Simulation summary

Formula; Space group; System; Functional; Remark; Result
CuO; -; sheet; DFT (PBE); -; electronic DOS in a window of about ±0.4 eV centered on the Fermi energy 0.446 states/eV per atom
Si₄Ge₃C; P4̄3m; neutral vacant germanium site, 32-atom cell; RPBE; -; electronic DOS in a window of about ±0.4 eV centered on the Fermi energy 0.238 states/eV per atom
Ta3Nb3C2N; P3; -; r2SCAN meta-GGA; -; "electronic DOS in a window of about ±0.4 eV centered on the Fermi energy 0.336 states/eV per atom; energy of mixing ΔE_mix (reference states: TaNbN and TaNbC, both in space group P31m) -13.85 meV/atom"
rhenium ditelluride (ReTe₂); Pa3̄; -; optB88-vdW; doubtful; electronic DOS in a window of about ±0.4 eV centered on the Fermi energy 1.028 states/eV per atom
D019 Ni₃Zr; P6₃/mmc; hafnium-for-zirconium substitution, 25% Hf; AM05; -; electronic DOS in a window of about ±0.4 eV centered on the Fermi energy 0.350 states/eV per atom
PdPtSi₂; Pmn2₁; (100) face, 5.3 Å film; DFT (PBEsol); -; electronic DOS in a window of about ±0.4 eV centered on the Fermi energy 0.435 states/eV per atom
hcp In; P63/mmc; Nb substituting for In, 1 in 36; DFT-LDA; -; electronic DOS in a window of about ±0.4 eV centered on the Fermi energy 0.561 states/eV per atom
Pt2Si; I4/mmm; Au substituting for Pt, 1 in 16; PW91; -; electronic DOS in a window of about ±0.4 eV centered on the Fermi energy 0.256 states/eV per atom
2H-tantalum(IV) sulfide; P6₃/mmc; neutral vacant tantalum site, 24-atom cell; rev-vdW-DF2; doubtful; electronic DOS in a window of about ±0.4 eV centered on the Fermi energy 0.593 states/eV per atom
Zr2Ti2Si3Ge; P1; neutral Si-on-Ge antisite, 32-atom cell; DFT-LDA; -; electronic DOS in a window of about ±0.4 eV centered on the Fermi energy 0.407 states/eV per atom
Bi₂K; Fd3̄m; neutral vacant potassium site, 24-atom cell; DFT (PBEsol); doubtful: the k-mesh, or the interpolation on it, may be too coarse; electronic DOS in a window of about ±0.4 eV centered on the Fermi energy 0.277 states/eV per atom
Si₄GeC₃; P4̄3m; -; DFT (PBE); doubtful; electronic DOS in a window of about ±0.4 eV centered on the Fermi energy 0.125 states/eV per atom